First-principles data

NaSbSe2 in C2/c (carriers: both) was studied in HSE06 with spin-orbit coupling where it matters, over all directions, where its electron effective mass equals 0.30 m0.